According to r2SCAN, a neutral O-site vacancy (V(O)) (next to 1 Fe and 1 Ta) in Ba₂FeTaO₆ (space group P4/mmm, No. 123) (30 atoms/cell) (remark: not the ground state) has an avg. 1NN radial relaxation around the defect (+ outward, − inward) of 0.000 Å and a max. displacement of host atoms of 0.154 Å.
At the r2SCAN level, a neutral Au-site vacancy (V(Au)) in RhAuCu₂ (space group P4/mmm, No. 123) (32 atoms/cell) shows an avg. 1NN radial relaxation around the defect (+ outward, − inward) of -0.068 Å and a max. displacement of host atoms of 0.117 Å.